α-Cs3Sb2Cl9 [P321], -2.25% biaxial strain in the (11-20) plane, other dimensions held | PBE | hole effective mass (harmonic mean over directions) 0.928 m0 | strain energy E_s 3.387 meV/atom | average in-plane normal stress (+ tensile, − compressive) -0.597 GPa
Na2H3CO4F [P21/m], -2% biaxial strain in the (010) plane | HSE06@PBE | calculated band gap 7.25 eV